DFT results

Crystal & Space group & System & Theory & Remark & ω_max(Γ) [cm⁻¹] \\
\hline
TiGaSi & Cmcm & at 3 GPa & PET-OMat-S (machine-learned potential) & without LO-TO splitting & 403 \\
SrAl2S4 (strontium thioaluminate) & I422 & - & PBEsol & without LO-TO splitting & 506 \\
ordered TiNiGe0.5Si0.5 & P4mm & - & PBEsol & without LO-TO splitting & 399 \\
ordered TiPtS1.5Se2.5 & Pm & +2.25% [001] uniaxial strain, lateral dimensions fixed & r2SCAN+D3(BJ) & without LO-TO splitting & 341 \\